First-principles data

[LAK on r²SCAN geometries] underdense amorphous InGaZnO4 of density 5.53 g/cm³, O atom (bonded to 1 In, 1 Ga and 1 Zn; 2.38 Å from the defect) at an O vacancy (charge 0; the missing O was bonded to 2 In and 2 Ga; nearest metals Ga at 1.7 Å, In at 1.8 Å, In at 2.4 Å, Ga at 2.5 Å and In at 3.3 Å) (remark: such values missed their lab check; a learned potential made the glass): electric quadrupole coupling constant C_Q of the O-17 nucleus = 5.17 MHz